Calculated properties

| Compound | Case | Method | Remark | Fe 2p3/2 core-level shift with respect to Fe bound to 5 C atoms in gaseous Fe(CO)5 [eV] | Final-state contribution to the Fe 2p3/2 core-level shift relative to Fe bonded to 5 C in gas-phase Fe(CO)5 [eV] |
|---|---|---|---|---|---|
| α-cristobalite SiO2(101) with 4.9 single silanols per nm² | Fe atom (in C4FeO4; bonded to 4 C, and to O of the surface) of the adsorbed product of the step Fe(CO)5 → Fe(CO)4* + CO, coverage 0.61 per nm² | r2SCAN ΔSCF on r2SCAN+rVV10 geometries | not checked against measurements; the product may have lower forms; less sure, as electrons probably drifted into a level that the hole pulls down; less sure for a transition metal in a compound | -1.52 | -0.60 |